DFT results

| crystal | space group | case | method | remark | surface formation energy [J/m2] |
|---|---|---|---|---|---|
| Rb4Pd2PoSe2S | Pmm2 | (011) surface | r²SCAN+rVV10 | may be polar | 0.34 |
| B4C3W5(20-23) surface | P-6m2, #187 | - | DFT-r2SCAN | - | 3.91 |
| Fe2GeHf(111) surface | Fm-3m, #225 | no spin | r²SCAN+rVV10 | may be polar | 3.65 |
| CaLa2S2Si2(10-14) surface | R-3m, #166 | - | DFT-r2SCAN | - | 0.78 |
| ordered In0.75Ga0.25S(01-15) surface | R3m, #160 | - | r²SCAN+rVV10 | may be polar | 0.50 |
| Zn2ZrTiN4 | P3m1 | (01-12) surface | DFT-PBEsol | may be polar | 1.20 |
| Pb2Se5 | P21212 | (701) surface | r²SCAN+rVV10 | - | 0.37 |
| Sc2Sn3Ti3(10-12) surface | P63/mcm, #193 | - | DFT-r2SCAN | - | 0.91 |